Simulation summary

## BN (F-43m), As$_\text{N}$, N$_{defect}$ = 1E+20 cm-3, zero defect charge
HSE06 (partly with r2SCAN force constants) + T-matrix and Boltzmann transport results
remark: the same calculation in r2SCAN missed its lab check
mean rate of pure mass-difference scattering of phonons by defects at 3 THz: 0.61 ns⁻¹
mean rate of pure mass-difference scattering of phonons by defects at 4 THz: 2.4 ns⁻¹
mean rate of pure mass-difference scattering of phonons by defects at 6 THz: 24 ns⁻¹
mean rate of pure mass-difference scattering of phonons by defects at 8 THz: 260 ns⁻¹
mean rate of pure mass-difference scattering of phonons by defects at 12 THz: 150 ns⁻¹
mean rate of pure mass-difference scattering of phonons by defects at 16 THz: 72 ns⁻¹

## 3C-SiC, Nb$_\text{C}$, charge state +1, off-center Nb, free-carrier scattering neglected, defect concentration 1×10²⁰ cm⁻³
PBEsol (partly with r2SCAN force constants) + T-matrix and Boltzmann transport results
remark: the same calculation in r2SCAN missed its lab check on dopants that give free carriers; from a small supercell, whose images affect the defect strongly
mean rate of pure mass-difference scattering of phonons by defects at 2 THz: 0.78 ns⁻¹
mean rate of pure mass-difference scattering of phonons by defects at 3 THz: 5.9 ns⁻¹
mean rate of pure mass-difference scattering of phonons by defects at 4 THz: 38 ns⁻¹
mean rate of pure mass-difference scattering of phonons by defects at 6 THz: 290 ns⁻¹
mean rate of pure mass-difference scattering of phonons by defects at 8 THz: 83 ns⁻¹
mean rate of pure mass-difference scattering of phonons by defects at 12 THz: 78 ns⁻¹

## ZB InP, Zr$_\text{In}$, defect charge +1, concentration 1e20 cm⁻³, carrier-phonon scattering not included
PBEsol (partly with r2SCAN force constants) + T-matrix and Boltzmann transport results
remark: the same calculation in r2SCAN missed its lab check on dopants that give free carriers
mean rate of pure mass-difference scattering of phonons by defects at 0.5 THz: 0.0025 ns⁻¹
mean rate of pure mass-difference scattering of phonons by defects at 1 THz: 0.059 ns⁻¹
mean rate of pure mass-difference scattering of phonons by defects at 1.5 THz: 0.72 ns⁻¹
mean rate of pure mass-difference scattering of phonons by defects at 2 THz: 5.2 ns⁻¹
mean rate of pure mass-difference scattering of phonons by defects at 3 THz: 1.5 ns⁻¹

## ZnInGaO4 (R3m), Ti on In's site, ordered model, charge +1, no free-carrier scattering, 1e20 defects/cm³
PBEsol (partly with r2SCAN force constants) + T-matrix and Boltzmann transport results
remark: the same calculation in r2SCAN missed its lab check on dopants that give free carriers; the change in the bonds probably reaches beyond the atoms calculated; the real, disordered material conducts heat much less well
mean rate of pure mass-difference scattering of phonons by defects at 0.5 THz: 0.0055 ns⁻¹
mean rate of pure mass-difference scattering of phonons by defects at 1 THz: 0.083 ns⁻¹
mean rate of pure mass-difference scattering of phonons by defects at 1.5 THz: 0.45 ns⁻¹
mean rate of pure mass-difference scattering of phonons by defects at 2 THz: 0.98 ns⁻¹
mean rate of pure mass-difference scattering of phonons by defects at 3 THz: 10 ns⁻¹
mean rate of pure mass-difference scattering of phonons by defects at 4 THz: 20 ns⁻¹

## β-Si$_{3}$N$_{4}$, Fe$_\text{Si}$, charge state -1, 5 unpaired electrons, free-carrier scattering neglected, defect concentration 1 × 10²⁰ cm⁻³
HSE06 (partly with r2SCAN force constants) + T-matrix and Boltzmann transport results
remark: the same calculation in r2SCAN missed its lab check on dopants that give free carriers; leaves out scattering by the defect's spin or reorientation; this method makes the pure crystal's conductivity far too high
mean rate of pure mass-difference scattering of phonons by defects at 2 THz: 0.14 ns⁻¹
mean rate of pure mass-difference scattering of phonons by defects at 3 THz: 1.0 ns⁻¹
mean rate of pure mass-difference scattering of phonons by defects at 4 THz: 2.9 ns⁻¹
mean rate of pure mass-difference scattering of phonons by defects at 6 THz: 29 ns⁻¹
mean rate of pure mass-difference scattering of phonons by defects at 8 THz: 45 ns⁻¹
mean rate of pure mass-difference scattering of phonons by defects at 12 THz: 34 ns⁻¹

## wurtzite GaN, As$_\text{N}$, q = +1, S = 1/2, n$_{def}$ = 1 × 10²⁰ cm⁻³, no scattering by free electrons or holes
HSE06 (partly with r2SCAN force constants) + T-matrix and Boltzmann transport results
remark: the same calculation in r2SCAN missed its lab check on dopants that give free carriers; leaves out scattering by the defect's spin or reorientation; rough, as its electronic state depends on the k-points
mean rate of pure mass-difference scattering of phonons by defects at 1 THz: 0.034 ns⁻¹
mean rate of pure mass-difference scattering of phonons by defects at 1.5 THz: 0.18 ns⁻¹
mean rate of pure mass-difference scattering of phonons by defects at 2 THz: 0.62 ns⁻¹
mean rate of pure mass-difference scattering of phonons by defects at 3 THz: 4.3 ns⁻¹
mean rate of pure mass-difference scattering of phonons by defects at 4 THz: 22 ns⁻¹
mean rate of pure mass-difference scattering of phonons by defects at 6 THz: 12 ns⁻¹

## cubic BAs (F-43m), C$_\text{B}$, charge 0, 1 unpaired e⁻, defect conc. 1E20/cm³
r2SCAN + T-matrix and Boltzmann transport results
remark: this method missed its lab check; leaves out scattering by the defect's spin or reorientation; rough, as its electronic state depends on the k-points; sensitive to a small gap between the defect's levels
mean rate of pure mass-difference scattering of phonons by defects at 1.5 THz: 5.7e-05 ns⁻¹
mean rate of pure mass-difference scattering of phonons by defects at 2 THz: 0.00019 ns⁻¹
mean rate of pure mass-difference scattering of phonons by defects at 3 THz: 0.0011 ns⁻¹
mean rate of pure mass-difference scattering of phonons by defects at 4 THz: 0.0049 ns⁻¹
mean rate of pure mass-difference scattering of phonons by defects at 6 THz: 0.015 ns⁻¹
mean rate of pure mass-difference scattering of phonons by defects at 8 THz: 0.0032 ns⁻¹

## α-Al2O3 (R-3c), Pd on Al's site, charge +1, no free-carrier scattering, 1e20 defects/cm³
PBEsol (partly with r2SCAN force constants) + T-matrix and Boltzmann transport results
remark: the same calculation in r2SCAN missed its lab check on dopants that give free carriers
mean rate of pure mass-difference scattering of phonons by defects at 2 THz: 0.93 ns⁻¹
mean rate of pure mass-difference scattering of phonons by defects at 3 THz: 7.9 ns⁻¹
mean rate of pure mass-difference scattering of phonons by defects at 4 THz: 66 ns⁻¹
mean rate of pure mass-difference scattering of phonons by defects at 6 THz: 140 ns⁻¹
mean rate of pure mass-difference scattering of phonons by defects at 8 THz: 74 ns⁻¹
mean rate of pure mass-difference scattering of phonons by defects at 12 THz: 38 ns⁻¹

## rutile GeO2 (P42/mnm), In on Ge's site, charge -1, no free-carrier scattering, 1e20 defects/cm³
PBEsol (partly with r2SCAN force constants) + T-matrix and Boltzmann transport results
remark: the same calculation in r2SCAN missed its lab check on dopants that give free carriers
mean rate of pure mass-difference scattering of phonons by defects at 1.5 THz: 0.072 ns⁻¹
mean rate of pure mass-difference scattering of phonons by defects at 2 THz: 0.26 ns⁻¹
mean rate of pure mass-difference scattering of phonons by defects at 3 THz: 2.2 ns⁻¹
mean rate of pure mass-difference scattering of phonons by defects at 4 THz: 18 ns⁻¹
mean rate of pure mass-difference scattering of phonons by defects at 6 THz: 19 ns⁻¹
mean rate of pure mass-difference scattering of phonons by defects at 8 THz: 11 ns⁻¹

## cubic In$_{2}$O$_{3}$, K$_\text{In}$, In position of site symmetry S$_{6}$, defect charge -2, defect density 1E20/cm³, electron-phonon scattering not included
PBEsol (partly with r2SCAN force constants) + T-matrix and Boltzmann transport results
remark: the same calculation in r2SCAN missed its lab check on dopants that give free carriers; rough, as an atom is too loosely held to be harmonic
mean rate of pure mass-difference scattering of phonons by defects at 0.5 THz: 0.0073 ns⁻¹
mean rate of pure mass-difference scattering of phonons by defects at 1 THz: 0.11 ns⁻¹
mean rate of pure mass-difference scattering of phonons by defects at 1.5 THz: 0.54 ns⁻¹
mean rate of pure mass-difference scattering of phonons by defects at 2 THz: 1.8 ns⁻¹
mean rate of pure mass-difference scattering of phonons by defects at 3 THz: 14 ns⁻¹
mean rate of pure mass-difference scattering of phonons by defects at 4 THz: 31 ns⁻¹

## zinc-blende GaP (F-43m), C$_\text{Ga}$, defect charge +1, concentration 1e20 cm⁻³, carrier-phonon scattering not included
PBEsol (partly with r2SCAN force constants) + T-matrix and Boltzmann transport results
remark: the same calculation in r2SCAN missed its lab check on dopants that give free carriers
mean rate of pure mass-difference scattering of phonons by defects at 0.5 THz: 0.0074 ns⁻¹
mean rate of pure mass-difference scattering of phonons by defects at 1 THz: 0.12 ns⁻¹
mean rate of pure mass-difference scattering of phonons by defects at 1.5 THz: 0.67 ns⁻¹
mean rate of pure mass-difference scattering of phonons by defects at 2 THz: 2.6 ns⁻¹
mean rate of pure mass-difference scattering of phonons by defects at 3 THz: 25 ns⁻¹

## rock-salt MgO, Sr$_\text{Mg}$, N$_{defect}$ = 1E+20 cm-3, zero defect charge
PBEsol (partly with r2SCAN force constants) + T-matrix and Boltzmann transport results
remark: the same calculation in r2SCAN missed its lab check
mean rate of pure mass-difference scattering of phonons by defects at 2 THz: 0.94 ns⁻¹
mean rate of pure mass-difference scattering of phonons by defects at 3 THz: 8.7 ns⁻¹
mean rate of pure mass-difference scattering of phonons by defects at 4 THz: 86 ns⁻¹
mean rate of pure mass-difference scattering of phonons by defects at 6 THz: 100 ns⁻¹
mean rate of pure mass-difference scattering of phonons by defects at 8 THz: 28 ns⁻¹
mean rate of pure mass-difference scattering of phonons by defects at 12 THz: 19 ns⁻¹